Relaxed structures from a DFT study of these cases:
- an O vacancy with added S near the interface of amorphous HfO2 on amorphous InGaZnO4
- an O vacancy near the interface of amorphous HfO2 on amorphous InGaZnO4

They can include metastable forms and reference structures, such as a clean host or a free molecule. Learned potentials proposed many of the starting structures, and made any amorphous part.

A periodic cell (Ga20Hf40In20O159SZn20, charge +1, net moment 1 μB), relaxed in r2SCAN:
260
Lattice="11 0 0 0 11 0 0 0 26.3517" pbc="T T T"
O 7.822 1.028 0.071
O 6.014 8.392 0.123
In 1.691 9.312 0.251
O 5.139 0.083 0.491
O 4.301 5.716 0.452
Ga 0.822 4.351 0.738
O 3.4 8.267 0.72
In 9.458 2.204 0.896
Zn 5.223 2.029 1.015
O 10.348 5.617 0.952
O 0.185 7.975 1.13
Zn 6.957 7.507 1.62
O 7.584 9.775 1.572
O 7.15 5.429 1.707
In 1.853 1.051 1.931
In 4.816 9.568 1.861
In 9.669 9.589 1.884
O 0.719 10.304 1.863
O 0.727 2.852 1.998
O 1.812 5.365 2.013
Zn 7.246 0.599 2.099
O 3.638 2.155 2.202
Ga 8.951 5.527 2.303
In 3.604 6.598 2.273
O 8.772 7.474 2.312
O 6.619 2.429 2.351
Ga 0.615 6.772 2.48
O 9.24 0.866 2.65
O 9.202 3.675 2.676
O 5.343 7.747 2.805
Zn 2.92 3.77 2.909
Zn 6.174 4.203 2.921
O 3.18 10.45 2.854
O 1.945 7.824 3.16
O 5.827 10.869 3.428
O 4.486 4.867 3.471
Ga 1.593 9.617 3.596
Zn 4.212 0.952 3.724
O 10.438 5.948 3.68
In 0.094 3.864 3.807
Zn 8.139 2.448 3.864
O 10.329 9.315 3.943
O 1.227 0.63 4.109
O 7.683 5.997 4.516
In 9.134 7.626 4.544
In 10.198 0.403 4.61
O 1.984 3.999 4.61
In 5.801 7.197 4.772
O 3.68 6.814 4.945
Ga 6.837 10.391 4.861
O 6.769 3.285 5.027
O 7.301 8.665 5.002
O 8.175 0.689 5.24
O 10.215 2.64 5.214
O 3.753 1.758 5.405
O 2.075 9.437 5.453
In 3.659 4.794 5.559
Ga 7.291 4.819 5.884
In 2.044 0.635 6.098
Zn 5.445 2.165 6.087
Ga 3.012 8.005 6.127
O 5.666 5.612 6.316
O 5.993 0.092 6.359
O 9.938 7.542 6.494
O 10.985 10.754 6.504
O 4.779 8.46 6.712
Zn 0.42 8.809 6.779
Ga 10.677 3.064 6.952
Ga 7.767 0.981 7.101
O 0.112 4.776 7.441
O 8.383 4.896 7.372
O 1.85 7.431 7.414
Ga 4.899 10.126 7.486
O 1.04 1.933 7.63
O 3.319 4.487 7.586
Ga 9.802 6.11 7.59
O 6.502 2.261 7.706
Zn 5.596 6.964 7.73
O 3.175 10.742 7.706
O 9.233 2.166 7.766
Zn 1.783 5.607 8.102
O 8.492 10.609 8.102
In 10.446 0.404 8.44
O 7.263 7.25 8.666
In 7.868 3.473 8.915
O 0.637 9.543 8.85
O 5.787 10.388 9.059
Zn 2.077 2.259 9.191
Ga 2.417 9.993 9.243
Ga 4.251 4.508 9.262
O 4.587 6.405 9.266
O 10.33 6.687 9.33
In 7.627 9.162 9.259
Zn 5.569 1.402 9.431
O 3.986 2.66 9.556
O 3.696 8.867 9.902
O 6.176 4.442 10.011
O 2.462 5.384 10.113
Ga 10.971 8.333 10.093
O 2.248 0.446 10.315
O 7.27 1.931 10.251
O 10.2 0.928 10.413
O 9.142 3.957 10.544
In 6.417 6.55 10.534
Ga 3.221 7.132 10.518
O 9.342 9.042 10.625
Ga 9.737 5.675 10.769
O 1.403 2.739 10.982
Ga 4.974 9.85 10.992
O 1.467 7.871 11.094
O 6.532 8.737 11.076
In 8.406 0.601 11.31
O 5.16 0.67 11.293
Zn 0.736 0.564 11.564
In 3.481 1.807 11.603
Ga 1.797 4.397 11.647
O 8.278 6.414 11.6
Zn 6.843 3.279 11.686
O 0.09 5.203 11.926
O 4.621 6.727 11.871
O 3.591 3.899 12.117
In 9.998 3.196 12.392
In 8.663 8.411 12.569
O 4.207 9.387 12.626
O 0.428 9.921 12.604
O 8.095 2.146 12.822
Ga 4.531 5.214 12.877
Ga 1.174 8.281 12.991
O 8.185 10.471 13.001
O 6.282 4.516 13.096
O 10.902 1.523 13.19
Zn 5.541 8.195 13.271
O 2.815 1.03 13.415
O 10.483 7.459 13.375
O 2.121 6.662 13.529
O 1.297 3.92 13.607
Zn 7.86 5.761 13.638
O 7.235 7.572 13.792
O 9.464 4.57 13.973
Zn 10.418 10.688 13.984
Hf 0.308 5.704 14.149
Zn 3.385 10.218 14.113
Hf 7.58 0.927 14.522
Hf 1.504 2.106 14.466
O 5.782 2.165 14.683
O 4.332 5.414 14.718
O 1.919 8.796 14.806
O 4.686 8.321 15.083
Hf 5.788 4.114 15.26
Hf 3.124 7.06 15.374
O 9.124 10.895 15.393
O 0.783 0.332 15.553
O 6.218 10.812 15.623
O 8.457 2.338 15.706
O 7.389 5.202 15.698
O 0.083 2.858 15.843
O 1.685 5.623 15.921
O 10.217 6.01 15.917
O 2.864 2.492 15.968
O 3.526 10.652 16.029
Hf 4.678 1.271 16.227
Hf 9.309 4.184 16.153
Hf 10.114 1.19 16.633
Hf 5.757 9.048 16.627
Hf 1.41 9.724 16.669
O 7.594 8.228 16.78
O 5.232 3.414 16.982
O 5.306 6.954 17.113
O 10.883 8.297 17.118
O 2.536 7.892 17.219
Hf 1.754 3.401 17.49
Hf 0.569 6.408 17.482
Hf 7.185 6.317 17.61
O 10.865 4.312 17.691
O 8.356 4.625 17.902
O 10.448 10.614 17.859
O 5.456 1.079 18.024
Hf 9.104 8.915 18.076
O 0.931 1.812 18.333
O 9.29 2.021 18.291
O 2.315 10.334 18.327
O 5.158 9.462 18.544
O 2.009 5.269 18.613
O 7.897 10.478 18.554
O 3.176 2.667 18.742
Hf 5.14 2.925 19.031
O 8.219 7.28 19.045
S 5.393 5.56 19.212
Hf 3.329 8.627 19.162
Hf 9.713 3.798 19.344
O 10.468 6.1 19.346
Hf 9.557 0.46 19.664
Hf 2.391 0.92 19.664
O 1.481 7.836 19.721
Hf 6.235 0.07 19.789
O 6.843 2.269 19.989
O 9.915 9.118 19.963
O 4.465 1.187 20.365
Hf 1.243 5.815 20.408
O 0.463 0.277 20.621
O 8.441 4.744 20.577
O 0.347 4.022 20.697
O 2.83 9.985 20.666
O 9.632 2.198 20.775
O 4.074 7.687 20.793
Hf 9.13 6.659 20.922
O 8.021 0.122 20.954
O 4.895 3.739 20.983
Hf 0.64 9.189 21.119
O 2.224 2.143 21.372
O 5.881 9.898 21.496
Hf 7.108 3.503 21.623
Hf 4.526 5.826 21.815
O 0.03 7.059 21.764
O 7.808 7.861 21.818
Hf 0.307 2.242 21.882
O 2.415 5.893 22.026
Hf 4.056 2.27 22.345
O 6.445 5.34 22.265
Hf 4.047 9.236 22.337
Hf 7.83 9.78 22.431
O 1.979 8.69 22.645
O 10.021 9.573 22.586
O 3.928 0.227 22.881
O 6.043 2.29 22.919
O 8.934 5.789 22.899
O 8.438 3.076 23.179
O 4.021 4.292 23.227
O 4.994 7.41 23.16
O 0.575 0.815 23.463
O 0.259 3.385 23.528
Hf 1.409 6.972 23.508
Hf 7.221 6.746 23.599
O 8.489 0.171 24.006
O 7.253 8.756 24.15
O 3.215 2.125 24.334
Hf 9.578 4.418 24.321
Hf 10.344 10.434 24.413
O 6.074 0.255 24.579
Hf 7.258 1.975 24.576
O 0.005 6.012 24.648
O 3.871 9.274 24.568
O 2.873 6.362 24.705
Hf 4.073 0.25 24.926
O 5.831 5.824 24.896
O 0.539 8.614 24.909
Hf 1.134 2.076 25.024
Hf 3.954 4.326 25.212
O 8.407 6.29 25.329
Hf 4.505 7.401 25.391
O 5.522 3.044 25.723
O 8.21 3.542 25.655
Hf 7.215 10.02 25.836
O 10.729 0.827 25.925
O 10.689 3.374 25.934
Hf 10.078 7.26 25.924
O 9.249 9.262 25.934
O 2.205 3.696 26.021
O 2.318 0.395 26.135
Zn 6.863 4.852 26.244

A periodic cell (Ga20Hf40In20O159SZn20, charge +3, net moment 1 μB), relaxed in r2SCAN:
260
Lattice="11 0 0 0 11 0 0 0 26.3517" pbc="T T T"
O 5.993 8.347 0.041
O 7.868 0.983 0.064
In 1.665 9.294 0.247
O 5.171 0.034 0.439
O 4.247 5.708 0.404
O 3.39 8.264 0.674
Ga 0.859 4.285 0.759
O 10.287 5.484 0.766
Zn 5.249 1.97 1.042
In 9.488 2.125 0.951
O 0.206 7.896 1.103
Zn 6.966 7.475 1.546
O 7.547 9.723 1.536
O 7.146 5.384 1.686
In 4.835 9.54 1.84
In 9.656 9.556 1.871
O 0.726 10.265 1.853
In 1.872 1.012 1.951
O 0.761 2.819 2.033
O 1.798 5.354 2
Zn 7.263 0.543 2.124
O 3.658 2.116 2.207
Ga 8.972 5.464 2.209
O 8.795 7.42 2.209
In 3.615 6.561 2.272
O 6.652 2.377 2.366
Ga 0.654 6.778 2.503
O 9.264 0.759 2.627
O 9.215 3.616 2.662
O 5.353 7.707 2.757
O 3.195 10.421 2.836
Zn 2.936 3.716 2.943
Zn 6.186 4.164 2.919
O 1.987 7.817 3.148
O 4.49 4.845 3.45
O 5.825 10.829 3.419
O 10.429 5.906 3.596
Ga 1.611 9.6 3.598
Zn 4.217 0.906 3.746
In 0.095 3.838 3.824
Zn 8.136 2.441 3.911
O 10.319 9.254 3.919
O 1.219 0.585 4.105
O 7.667 5.966 4.511
In 9.119 7.573 4.505
In 10.188 0.343 4.613
O 1.987 3.999 4.615
In 5.796 7.177 4.747
O 3.679 6.803 4.93
Ga 6.829 10.363 4.864
O 6.738 3.271 5.038
O 7.3 8.637 4.962
O 8.161 0.678 5.219
O 10.187 2.611 5.207
O 3.73 1.715 5.411
O 2.065 9.412 5.451
In 3.658 4.793 5.571
Ga 7.267 4.806 5.893
In 2.021 0.595 6.113
Zn 5.414 2.146 6.103
Ga 3.008 7.987 6.128
O 5.644 5.604 6.315
O 5.985 0.07 6.355
O 9.934 7.492 6.455
O 10.961 10.725 6.506
O 4.77 8.445 6.71
Zn 0.396 8.779 6.771
Ga 10.643 3.032 6.954
Ga 7.747 0.962 7.092
O 0.09 4.745 7.428
O 8.347 4.874 7.39
O 1.839 7.412 7.411
Ga 4.886 10.11 7.489
O 1.003 1.898 7.631
O 3.303 4.471 7.597
Ga 9.778 6.077 7.569
O 6.476 2.231 7.721
Zn 5.566 6.949 7.734
O 3.156 10.703 7.72
O 9.201 2.145 7.774
Zn 1.759 5.587 8.089
O 8.474 10.578 8.072
In 10.409 0.382 8.462
O 7.221 7.245 8.683
O 0.611 9.531 8.837
In 7.823 3.442 8.931
O 5.763 10.368 9.067
Zn 2.059 2.236 9.168
Ga 4.224 4.492 9.279
O 4.556 6.394 9.281
O 10.286 6.663 9.313
In 7.598 9.162 9.253
Ga 2.396 9.959 9.262
Zn 5.545 1.362 9.441
O 3.966 2.632 9.546
O 3.679 8.858 9.978
O 6.133 4.427 10.062
O 2.43 5.372 10.124
Ga 10.925 8.311 10.053
O 2.203 0.425 10.31
O 7.219 1.924 10.299
O 10.105 0.924 10.444
In 6.378 6.554 10.541
Ga 3.195 7.108 10.541
O 9.079 3.938 10.563
O 9.314 9.03 10.615
Ga 9.684 5.661 10.75
O 1.383 2.711 10.971
O 1.424 7.893 11.063
O 6.547 8.754 11.111
Ga 4.962 9.818 11.055
O 5.131 0.637 11.328
In 8.319 0.592 11.384
Zn 0.678 0.598 11.549
In 3.448 1.789 11.562
Ga 1.762 4.374 11.632
O 8.233 6.389 11.606
Zn 6.768 3.277 11.721
O 0.033 5.178 11.905
O 4.605 6.699 11.906
O 3.576 3.872 12.108
In 9.894 3.189 12.399
In 8.609 8.415 12.54
O 0.383 9.985 12.626
O 4.251 9.358 12.73
O 7.97 2.13 12.923
Ga 4.53 5.161 12.889
Ga 1.107 8.334 12.929
O 8.242 10.489 13.117
O 10.843 1.571 13.233
O 6.25 4.465 13.224
O 10.442 7.48 13.328
O 2.77 1.025 13.379
O 2.051 6.697 13.44
Zn 5.542 8.159 13.369
O 1.295 3.952 13.57
Zn 7.825 5.75 13.617
O 7.241 7.563 13.804
O 9.434 4.572 13.989
Zn 10.287 10.729 13.962
Hf 0.26 5.724 14.071
Zn 3.353 10.298 14.091
Hf 1.503 2.152 14.415
Hf 7.549 0.978 14.685
O 4.277 5.438 14.732
O 1.937 8.855 14.733
O 5.756 2.271 15.147
Hf 3.026 7.082 15.233
O 4.76 8.126 15.264
Hf 5.724 4.235 15.43
O 9.097 10.912 15.523
O 0.793 0.379 15.578
O 7.38 5.32 15.704
O 6.179 10.841 15.722
O 8.538 2.39 15.769
O 2.969 2.624 15.84
O 1.684 5.628 15.834
O 0.184 2.891 15.878
O 10.241 6.07 15.877
O 3.539 10.616 16.052
Hf 9.317 4.282 16.169
Hf 4.55 1.268 16.507
Hf 1.431 9.749 16.619
Hf 10.16 1.248 16.655
O 7.515 8.206 16.687
Hf 5.725 9.098 16.682
O 10.883 8.368 17.018
O 2.492 7.851 17.133
Hf 1.812 3.43 17.413
O 5.536 4.377 17.424
Hf 0.634 6.481 17.39
O 10.909 4.349 17.648
Hf 7.021 6.311 17.6
O 8.396 4.738 17.937
O 5.283 7.314 17.92
Hf 9.084 8.998 17.884
O 10.438 10.683 17.918
O 5.847 1.408 18.06
O 3.49 2.303 18.266
O 2.289 10.299 18.313
O 1.054 1.918 18.421
O 9.361 2.074 18.361
O 2.121 5.237 18.525
O 5.052 9.835 18.536
O 7.902 10.49 18.561
O 8.259 7.34 18.85
Hf 5.296 3.14 19.122
Hf 3.422 8.536 19.05
O 10.604 6.151 19.208
Hf 9.772 3.922 19.317
Hf 2.491 0.923 19.604
O 1.526 7.878 19.625
Hf 6.22 0.06 19.74
Hf 9.534 0.53 19.682
O 9.891 9.013 19.889
O 6.996 2.933 20.091
S 6.07 5.895 20.202
Hf 1.31 5.808 20.313
O 4.683 1.361 20.395
O 0.434 0.319 20.578
O 0.482 4.006 20.599
Hf 9.274 7.021 20.596
O 2.902 10.028 20.61
O 4.264 4.05 20.668
O 8.816 5.019 20.719
O 3.913 7.651 20.775
O 9.584 2.361 20.873
O 7.966 0.233 20.961
Hf 0.73 9.236 21.022
O 2.322 2.073 21.336
O 5.927 9.776 21.398
O 6.44 5.285 21.662
O 0.041 7.109 21.663
Hf 7.833 3.494 21.839
Hf 0.402 2.267 21.884
Hf 4.259 5.81 21.929
O 7.956 7.714 21.933
O 2.263 5.863 22.069
Hf 4.192 2.308 22.303
Hf 4.067 9.261 22.272
Hf 7.884 9.748 22.406
O 10.034 9.598 22.483
O 1.958 8.737 22.582
O 4.067 0.257 22.805
O 6.259 2.561 22.855
O 5.052 7.354 23.107
O 4.095 4.246 23.234
O 8.291 5.073 23.26
O 0.615 0.798 23.422
O 8.885 2.608 23.408
O 0.462 3.397 23.533
Hf 1.289 7.05 23.488
Hf 7.136 6.745 23.655
O 8.467 0.019 24.018
O 7.197 8.771 24.081
O 3.291 2.088 24.284
Hf 10.361 10.409 24.378
O 6.097 0.31 24.536
Hf 9.714 4.222 24.451
O 10.77 6.062 24.454
O 3.894 9.262 24.465
Hf 7.31 1.953 24.629
O 2.797 6.422 24.614
O 5.748 5.724 24.825
Hf 4.114 0.223 24.891
O 0.518 8.598 24.882
Hf 1.228 1.975 25.02
Hf 4.01 4.255 25.247
O 8.217 6.57 25.42
Hf 4.438 7.388 25.378
O 8.236 3.535 25.732
O 5.54 2.999 25.75
Hf 7.222 9.994 25.8
O 10.796 0.71 25.893
Hf 10.009 7.251 25.931
O 9.259 9.26 25.935
O 10.766 3.197 25.97
O 2.242 3.645 26.027
O 2.371 0.371 26.11
Zn 6.907 4.889 26.197

A periodic cell (Ga20Hf40In20O159SZn20, charge +3, net moment 1 μB), relaxed in r2SCAN:
260
Lattice="11 0 0 0 11 0 0 0 26.3517" pbc="T T T"
O 7.837 1.047 0.075
O 5.939 8.426 0.109
In 1.638 9.331 0.261
O 5.145 0.102 0.506
O 4.258 5.761 0.478
O 3.346 8.291 0.745
Ga 0.801 4.331 0.775
O 10.268 5.565 0.853
In 9.456 2.175 0.971
Zn 5.221 2.043 1.076
O 0.149 7.967 1.113
O 7.558 9.773 1.55
Zn 6.949 7.546 1.586
O 7.133 5.453 1.692
In 4.799 9.577 1.872
In 9.647 9.596 1.901
O 0.704 10.308 1.883
In 1.846 1.055 1.986
O 0.708 2.852 2.042
O 1.771 5.384 2.017
Zn 7.234 0.589 2.117
O 3.631 2.161 2.243
Ga 8.934 5.526 2.287
In 3.579 6.616 2.331
O 8.767 7.484 2.285
O 6.631 2.427 2.385
Ga 0.605 6.808 2.484
O 9.233 0.825 2.662
O 9.185 3.67 2.692
O 5.337 7.755 2.798
Zn 2.905 3.773 2.939
Zn 6.162 4.22 2.878
O 3.174 10.454 2.879
O 1.928 7.84 3.183
O 5.821 10.869 3.439
O 4.481 4.872 3.465
O 10.418 5.954 3.641
Ga 1.579 9.629 3.624
Zn 4.206 0.945 3.764
In 0.082 3.888 3.837
Zn 8.115 2.464 3.903
O 10.328 9.315 3.955
O 1.223 0.628 4.137
O 7.683 5.996 4.5
In 9.128 7.629 4.536
In 10.195 0.404 4.634
O 1.978 4.031 4.63
In 5.806 7.205 4.76
O 3.678 6.823 4.94
Ga 6.835 10.395 4.871
O 7.303 8.669 5.004
O 6.751 3.282 5.064
O 8.173 0.698 5.246
O 10.211 2.644 5.227
O 3.741 1.755 5.437
O 2.07 9.441 5.48
In 3.675 4.801 5.565
Ga 7.289 4.829 5.876
In 2.043 0.631 6.135
Zn 5.434 2.167 6.115
Ga 3.017 8.008 6.139
O 5.667 5.628 6.307
O 6.004 0.095 6.374
O 9.955 7.548 6.477
O 10.982 10.769 6.528
O 4.781 8.467 6.716
Zn 0.427 8.825 6.774
Ga 10.678 3.067 6.963
Ga 7.774 0.984 7.107
O 0.125 4.78 7.43
O 8.388 4.902 7.36
O 1.864 7.444 7.443
Ga 4.917 10.125 7.5
O 3.339 4.478 7.595
Ga 9.812 6.109 7.559
O 1.036 1.937 7.667
O 6.497 2.247 7.733
Zn 5.607 6.974 7.718
O 3.198 10.746 7.746
O 9.234 2.172 7.777
Zn 1.799 5.606 8.079
O 8.513 10.634 8.132
In 10.457 0.435 8.475
O 7.276 7.248 8.657
In 7.856 3.476 8.899
O 0.675 9.599 8.872
O 5.812 10.359 9.074
Zn 2.067 2.284 9.226
In 7.652 9.156 9.237
Ga 4.271 4.497 9.263
O 4.604 6.416 9.26
O 10.335 6.702 9.296
Ga 2.46 10.012 9.291
Zn 5.59 1.367 9.437
O 3.988 2.635 9.569
O 6.176 4.44 10.019
Ga 10.982 8.335 10.035
O 3.722 8.894 10.016
O 2.498 5.376 10.108
O 7.279 1.932 10.269
O 2.278 0.477 10.366
O 10.196 0.973 10.474
O 9.165 3.964 10.489
In 6.439 6.548 10.513
Ga 3.253 7.12 10.504
O 9.374 9.062 10.617
Ga 9.765 5.675 10.725
O 1.279 2.782 10.985
O 1.475 7.87 11.037
O 6.623 8.733 11.108
Ga 5.046 9.801 11.082
O 5.227 0.621 11.335
In 8.378 0.556 11.308
Zn 0.749 0.53 11.574
In 3.556 1.773 11.599
Ga 1.838 4.407 11.626
O 8.305 6.391 11.572
Zn 6.91 3.268 11.7
O 0.118 5.221 11.887
O 4.662 6.704 11.873
O 3.626 3.848 12.055
In 10.148 3.105 12.194
In 8.65 8.395 12.534
O 0.519 9.941 12.655
O 8.185 2.142 12.811
Ga 4.612 5.135 12.799
O 4.376 9.344 12.776
Ga 1.18 8.267 12.904
O 6.329 4.473 13.124
O 8.322 10.473 13.057
O 10.967 1.509 13.242
O 10.497 7.473 13.344
O 2.899 1.042 13.437
O 2.114 6.677 13.437
Zn 5.613 8.077 13.391
Zn 7.945 5.662 13.536
O 1.381 3.938 13.562
O 7.319 7.477 13.808
O 9.562 4.485 13.926
Zn 10.425 10.675 13.991
Hf 0.289 5.694 14.06
Zn 3.412 10.279 14.099
Hf 1.557 2.145 14.434
Hf 7.719 1.01 14.525
O 4.293 5.371 14.617
O 5.869 2.274 14.769
O 2.057 8.814 14.765
Hf 3.089 6.993 15.244
O 4.84 8.053 15.326
Hf 5.759 4.196 15.364
O 9.209 10.892 15.477
O 0.885 0.316 15.61
O 7.49 5.149 15.601
O 6.342 10.968 15.61
O 8.602 2.329 15.749
O 1.678 5.615 15.818
O 0.208 2.862 15.851
O 10.214 6.039 15.875
O 2.962 2.515 15.95
Hf 9.411 4.166 16.107
O 3.827 10.561 16.059
Hf 4.769 1.393 16.305
Hf 5.656 9.362 16.533
Hf 1.449 9.644 16.588
Hf 10.229 1.209 16.706
O 7.447 8.306 16.691
O 5.303 5.946 17.023
O 10.899 8.343 17.026
O 5.361 3.311 17.112
O 2.547 7.791 17.177
Hf 7.359 6.346 17.355
Hf 0.589 6.405 17.404
Hf 1.816 3.378 17.489
O 10.898 4.283 17.67
O 8.45 4.736 17.862
Hf 9.062 9.032 17.905
O 10.375 10.649 17.974
O 5.49 0.943 18.123
O 0.926 1.761 18.271
O 9.281 2.045 18.338
O 2.314 10.261 18.263
O 2.076 5.243 18.492
O 5.158 9.203 18.513
S 5.282 5.679 18.646
O 7.815 10.461 18.564
O 3.233 2.463 18.669
O 8.309 7.329 18.818
Hf 3.253 8.516 19.107
Hf 5.245 2.88 19.221
O 10.629 6.144 19.243
Hf 9.742 3.875 19.366
Hf 2.314 0.868 19.566
Hf 9.436 0.527 19.705
O 1.397 7.953 19.71
Hf 6.101 10.753 19.781
O 9.796 9.039 19.933
O 7.034 3.128 20.037
Hf 1.397 5.87 20.339
O 3.728 6.865 20.274
O 0.431 0.245 20.547
O 4.886 1.281 20.534
O 0.499 4.02 20.585
Hf 9.232 6.984 20.621
O 3.126 9.947 20.577
O 8.749 5.033 20.672
O 9.674 2.261 20.816
O 4.368 3.892 20.828
O 7.819 0.175 20.943
Hf 0.529 9.217 21.139
O 2.301 1.959 21.342
O 5.836 9.614 21.464
O 10.976 7.126 21.714
Hf 0.4 2.285 21.882
Hf 7.51 3.82 21.881
O 7.943 7.797 21.92
O 6.294 5.46 22.024
Hf 4.303 5.664 21.952
O 2.205 5.833 22.173
Hf 4.139 2.322 22.349
Hf 3.999 9.346 22.452
O 9.972 9.626 22.528
Hf 7.812 9.77 22.457
O 1.959 8.729 22.555
O 4.06 0.269 22.904
O 6.135 2.618 22.924
O 4.792 7.445 23.065
O 8.441 5.303 23.202
O 8.713 2.767 23.299
O 3.944 4.232 23.329
O 0.558 0.817 23.445
O 0.409 3.402 23.537
Hf 1.295 7.032 23.541
Hf 7.051 6.76 23.561
O 8.426 0.074 24.029
O 7.045 8.801 24.084
O 3.182 2.069 24.313
Hf 9.668 4.247 24.39
Hf 10.315 10.449 24.432
O 10.787 6.068 24.524
O 6.059 0.342 24.578
Hf 7.258 2.007 24.612
O 3.784 9.346 24.61
O 5.678 5.821 24.833
O 2.732 6.454 24.768
O 0.489 8.653 24.888
Hf 4.078 0.315 25.002
Hf 1.175 2.017 25.045
Hf 3.96 4.328 25.332
O 8.172 6.614 25.418
Hf 4.392 7.448 25.424
O 8.164 3.609 25.672
O 5.452 3.008 25.755
Hf 7.187 10.036 25.818
O 10.74 0.758 25.925
Hf 9.965 7.274 25.932
O 9.205 9.286 25.916
O 10.701 3.268 25.977
O 2.196 3.674 26.068
O 2.316 0.429 26.189
Zn 6.943 5.052 26.172
